Si(110) surface covered with adsorbed hydrogen, reaction SiH4(g) + H* → SiH3* + H2(g) (exchange with a surface group; the molecule's Si atom gives one of its own H atoms to the leaving group, and takes the surface's) at a surface Si atom, 1.25 nm² cell by rev-vdW-DF2//r²SCAN+rVV10 (remark: not checked against measurements) → adsorption energy before reaction (negative if bound) -0.15 eV, reaction energy (from the separated reactants to the separated products) -0.11 eV, reaction energy (from the separated reactants to the adsorbed products, before desorption) -0.13 eV, desorption energy of the gaseous product 0.02 eV